Calculated properties

Within r²SCAN+rVV10, a surface Cu atom (bonded to 9 Cu, and to 2 C and Co of the adsorbate; 0.2 Å above the adsorbate-free surface's top heavy atom) beside intact adsorbed dicobalt hexacarbonyl tert-butylacetylene on pristine Cu(111) (at a coverage of 0.67/nm²) (remark: partly dissociated, with a bond stretched by over 18%) is found to have a shortest bond length Cu-Cu of 2.51 Å, a longest bond length Cu-Cu of 2.68 Å, a shortest bond length Cu-C (to the adsorbate) of 2.07 Å, a longest bond length Cu-C (to the adsorbate) of 2.37 Å and a bond length Cu-Co (to the adsorbate) of 2.60 Å.